DFT results

## Ag4SiO4 (P42/n), (001) surface, 9.3 Å film
DFT (PBEsol) results
electron affinity: 5.79 eV

## Br₂LuS₂Sc, sheet
r2SCAN meta-GGA results
remark: doubtful
electron affinity: 4.44 eV

## F₆MnTi (001) surface (Fm3̄m), film thickness 4.0 Å
DFT (PBEsol) results
electron affinity: 5.21 eV

## CdSnSCl2 (Cmcm), sheet, 1 layer
DFT-LDA results
electron affinity: 3.49 eV

## O₃SiZn (001) surface (Pnma), film thickness 9.6 Å
r2SCAN meta-GGA results
electron affinity: 3.78 eV

## CsNaPo (100) surface (P4/nmm), film thickness 5.4 Å
DFT-LDA results
electron affinity: 1.13 eV

## La₂LuO₆Sc (112̄0) surface (P6̄m2), film thickness 7.5 Å
r2SCAN meta-GGA results
electron affinity: 1.38 eV

## HKO (010) surface (P2₁/c), film thickness 3.9 Å
r²SCAN+rVV10 results
electron affinity: 0.81 eV

## ordered In₀.₅Ga₀.₅S (010) surface (P2₁/m), film thickness 5.5 Å
r²SCAN+rVV10 results
electron affinity: 3.53 eV

## AgBSe₂, (110) film, thickness: approx. 8 Å, indexing: ordered cell, substitution: S for outermost Se
HSE06 hybrid DFT results
electron affinity: 3.41 eV

## ordered CdSe₀.₈Te₀.₂ (100) surface (I4̄), film thickness 14.6 Å
GAM results
electron affinity: 4.64 eV

## InN₃ScY (001) surface (P4/nmm), film thickness 13.9 Å
HSE06 hybrid DFT results
electron affinity: 2.18 eV

## ordered Hf₀.₆Zr₀.₄SSe (Cm), sheet, 2-layer-thick film
sX-LDA results
remark: doubtful
electron affinity: 5.39 eV

## Ba₂FO₃Y (100) surface (P4/nmm), film thickness 6.5 Å
r²SCAN+D3(BJ) results
electron affinity: 0.87 eV

## O₄PtSn (C2/m), sheet, 1 ML
rVV10 results
electron affinity: 5.57 eV

## RbCl2F (P4/mmm), (110) surface, 11.2 Å film
HSE06 hybrid DFT results
electron affinity: 3.01 eV